{"formula": "BiCu₂Sc₅", "sg": "#140", "xc": "r²SCAN", "enthalpy of formation [eV per atom]": -0.38}
{"formula": "C12H11NO3", "sg": "P-1", "xc": "r2SCAN+rVV10", "calculated lowest direct bandgap [eV]": 3.49}
{"formula": "CuGaTi", "sg": "#194", "xc": "r²SCAN", "Ti 3d projected DOS at the Fermi level (states/eV per Ti atom)": 1.25, "Cu 3d projected DOS at the Fermi level (states/eV per Cu atom)": 0.18, "Ga 4s projected DOS at the Fermi level (states/eV per Ga atom)": 0.012, "Ga 4p projected DOS at the Fermi level (states/eV per Ga atom)": 0.26}
{"formula": "Mn₂PtTi₃", "sg": "#123", "xc": "r²SCAN", "average interband ε₂ between 800 and 2500 nm": 39}